Simulation summary

r²SCAN gives tetragonal Ba2Sr2Fe4O11 (space group P4/mmm, tetragonal) an E_form of -2.29 eV per atom.